Computed values

SrBeSi2As4 (I-4) was studied in GGA-PBEsol (remark: doubtful: it relaxed to a cell whose proportions differ from the given one's by over 8%), where its volume equals 21.7 Å^3/atom.

MgZrIrAl (F-43m) was studied in SG4, where its incompressibility equals 151 GPa.

Within HISS, monoclinic NbMoCN (P2_1/m, monoclinic) is found to have a computed Eg of 0.00 eV.

Within GGA-PBEsol, cubic RuMnNb2 (Fm-3m, cubic) is found to have an enthalpy of formation of -0.15 eV/atom.

Within HSE, HfTi2Au (P4/mmm) is found to have a stiffness matrix element C13 of 103.2 GPa, a stiffness matrix element C33 of 175.0 GPa, a stiffness matrix element C44 of 97.64 GPa, a Poisson's ratio νH in the Hill approximation of 0.277, a polycrystalline P-wave velocity of 4.568 km/s and a transverse wave speed cT in a polycrystalline solid of 2.538 km/s.

Ag2WTe4 (I-42m) was studied in rVV10, where its stiffness matrix element C13 equals 15.50 GPa, its stiffness matrix element C33 equals 31.34 GPa, its stiffness matrix element C44 equals 12.92 GPa and its Poisson's ratio νH in the Hill approximation equals 0.273.

tetragonal AgPdY2 (P4/mmm, tetragonal) was studied in LDA, where its near-Fermi-level density of states (DOS, window half-width ≈ 0.2 eV) equals 0.779 states/eV per atom and its average Fermi velocity equals 5.191 10⁵ m/s.

HfZrMo2Si2 (Cm) (on the lattice of HfZrTa2Si2) was studied in HSE, where its near-Fermi-level density of states (DOS, window half-width ≈ 0.2 eV) equals 0.405 states/eV per atom.

Within r²SCAN, trigonal Sn2Co2ZrLa (P-3m1, trigonal) is found to have a volume of 21.1 Å^3/atom.

rhombohedral IrNaF6 (R-3, rhombohedral) (+3% uniaxial strain along [1-100]) was studied in GGA-PBEsol, where its net spin moment equals 0.25 μB/atom.

monoclinic Bi2InTlO8 (C2/m, monoclinic) was studied in SevenNet-0 (machine-learned potential), where its volume equals 16.7 Å^3/atom.

tetragonal GaTlLi2Te4 (I-4, tetragonal) was studied in GW (G0W0 from PBEsol), where its computed Eg equals 1.72 eV.

Within HSE12s, hexagonal Al3Ag2La (P6/mmm, hexagonal) (on the lattice of LaPd2Al3) is found to have a computed Eg of 0.00 eV.

Within GGA-PBEsol, cubic PdCs2F6 (Fm-3m, cubic) is found to have a Poisson's ratio νH in the Hill approximation of 0.319, a polycrystalline P-wave velocity of 2.435 km/s, a transverse wave speed cT in a polycrystalline solid of 1.256 km/s and an elastic Debye temperature θD of 154.7 K.

orthorhombic AlLa2Ge (Amm2, orthorhombic) was studied in MACE-MPA-0 (machine-learned potential), where its enthalpy of formation equals -0.67 eV/atom.

Mo4C2SiGe (P-6m2) was studied in HSE, where its computed Eg equals 0.00 eV.

Within HSE, CdSn2Se2Te (P3m1) (+3% biaxial strain in the (0001) plane) is found to have a volume of 28.1 Å^3/atom.

tetragonal Cu4PtIrMg2 (I4/mmm, tetragonal) was studied in vdW-DF-cx, where its enthalpy of formation equals -0.23 eV/atom.

Within HSE, tetragonal ZnPdMg5 (P4/mmm, tetragonal) is found to have an incompressibility of 50 GPa.

tetragonal BSi2Sb (I-42d, tetragonal) was studied in optB88-vdW, where its near-Fermi-level density of states (DOS, window half-width ≈ 0.2 eV) equals 0.060 states/eV per atom.

Within GGA-PBEsol, monoclinic YCa2Se3 (C2/m, monoclinic) is found to have a near-Fermi-level density of states (DOS, window half-width ≈ 0.4 eV) of 0.246 states/eV per atom and a highest Gamma-point phonon wavenumber of the calculated cell of 242.3 cm^-1.

orthorhombic CdLi2GeSe2Te2 (Fmm2, orthorhombic) (+2% biaxial strain in the (010) plane) was studied in TASK, where its computed Eg equals 1.45 eV.

Within MS1, monoclinic Sn5GeAs6 (Cm, monoclinic) (remark: doubtful: it includes the strain energy of another functional's geometry) is found to have an enthalpy of formation of -0.03 eV/atom.

Within rSCAN, trigonal InBaAs (P3m1, trigonal) is found to have a computed Eg of 0.78 eV.

Within GAM, HfTi2Ga (Pmmm) is found to have a near-Fermi-level density of states (DOS, window half-width ≈ 0.2 eV) of 1.429 states/eV per atom, an average Fermi velocity of 2.094 10⁵ m/s, an orientationally averaged unscreened plasma frequency of 3.921 eV and a bulk resistivity × MFP, directional mean of 9.666 10⁻¹⁶ Ω m².

rhombohedral niobium disulfide (R-3m, rhombohedral) was studied in GFN1-xTB (tight binding), where its lowest optical phonon frequency at Γ (imaginary shown as negative) equals 158.4 cm^-1.

Within LDA, Ti4N2PSe (P-6m2) is found to have a near-Fermi-level density of states (DOS, window half-width ≈ 0.2 eV) of 0.390 states/eV per atom.

orthorhombic Mn2Gd2Si5Ge (Amm2, orthorhombic) was studied in HSE (remark: doubtful), where its volume equals 17.8 Å^3/atom.

orthorhombic Ga2SeTe2 (Imm2, orthorhombic) (+3% biaxial strain in the (001) plane) was studied in r²SCAN, where its maximum first-shell bond length around tellurium equals 2.696 angstrom and its strain perpendicular to the (001) plane equals -2.663 %.

Within LDA, Ti5HfSb2 (P-4m2) (remark: doubtful: the average over energy may be far from the value at the Fermi level itself, and can even change the other way) is found to have a near-Fermi-level density of states (DOS, window half-width ≈ 0.2 eV) of 1.571 states/eV per atom.

Within GGA-PBEsol, TiNb2Si6 (C222) (remark: without LO-TO splitting) is found to have a top zone-centre optical mode of 407 cm^-1.

Within HISS, hexagonal Mo3VN4 (P-6m2, hexagonal) (+3.6% shear strain between [0001] and [1-100]) is found to have a near-Fermi-level density of states (DOS, window half-width ≈ 0.2 eV) of 0.267 states/eV per atom.